1. Sc$_{5}$ZrRu$_{6}$ (space group Immm), (001) slab, 20.2 Å thick layer: DFT-HSE06 density of electronic states g(E) within roughly 0.2 eV on either side of the Fermi level 0.466 states/eV per atom
2. LaIr$_{4}$B$_{4}$ (space group P4$_{2}$/n), (001) slab, 7.9 Å thick layer: DFT-r2SCAN mean distance to the closest neighbouring atom 2.101 angstrom, z$_{max}$ − z$_{min}$ of the slab's atomic positions 6.353 angstrom, minimum interatomic distance 1.864 angstrom
3. Ba$_{3}$MgGe$_{2}$ (space group Ibam), (010) slab, 7.7 Å thick layer: HISS calculated E$_{g}$ 0.29 eV
4. B2 RuAl (space group Pm-3m), Re substituting for Ru, 1 in 16: DFT-HSE06 substitutional energy 1.36 eV
5. Y2Co2Ga (space group C2/m), Pb substituting for Ga, 1 in 6: DFT-PBEsol (remark: doubtful) net spin magnetic moment per cell 5.145 Bohr magnetons
6. PtSeTe (space group P3m1), (11-20) surface, 9.9 Å film: PET-MAD-S 1.6 (machine-learned potential) γ$_{surf}$ 0.95 J/m²
7. In$_{6}$Sn (space group R$\bar{3}$), Pb incorporated on the Sn sublattice (PbSn), site fraction 1/5: DFT-r2SCAN (remark: doubtful) density of electronic states g(E) within roughly 0.4 eV on either side of the Fermi level 0.501 states/eV per atom
8. LaYRh2Ge4 (space group C2/m), neutral Ge interstitial, 32-atom cell: HISS density of electronic states g(E) within roughly 0.4 eV on either side of the Fermi level 0.239 states/eV per atom
9. AgIn$_{5}$S$_{4}$Se$_{4}$ (space group P$\bar{4}$2m), N incorporated on the Se sublattice (NSe), site fraction 1/8: vdW-DF2 calculated HOMO-LUMO gap 0.000 eV
10. Pt$_{2}$Ag$_{3}$ (space group P4$_{2}$/m): EAM (force field) arithmetic mean of the Voigt and Reuss shear moduli 41.99 GPa, polycrystalline Young's modulus (Hill) 114.0 GPa, C11 159.4 GPa, C12 97.78 GPa, C13 130.2 GPa, C33 209.4 GPa
11. MgSc$_{4}$Ag$_{5}$ (space group P4/mmm): DFT-r2SCAN density of electronic states g(E) within roughly 0.4 eV on either side of the Fermi level 0.751 states/eV per atom
12. GdPdSb, (10$\bar{1}$0) surface slab, thickness: approx. 8 Å: DFT-HSE06 (remark: doubtful) conduction band minimum below the vacuum level 4.28 eV
13. Li$_{2}$ThTl$_{2}$S$_{4}$ (space group C2/m), neutral Li antisite on the Th site (LiTh), periodic cell with 36 atoms: DFT-PBEsol (remark: doubtful) net spin magnetic moment per cell 0.166 Bohr magnetons, highest spin moment of any atom 0.024 Bohr magnetons
14. Fe$_{3}$Co$_{3}$Pt$_{2}$Ni$_{2}$ (space group P4mm): DFT-PBEsol shear sound speed (polycrystalline) 2.565 km/s, Debye characteristic temperature from elastic data 377.6 K
15. TiHf$_{2}$NbO$_{8}$ (space group Cmmm), (100) slab, 10.1 Å thick layer: optB88-vdW WF 5.18 eV
16. ordered GaTe$_{0.5}$Se$_{0.5}$, neutral missing Te atom (VTe) in a sheet, periodic cell with 32 atoms: DFT-r2SCAN ionization potential 5.46 eV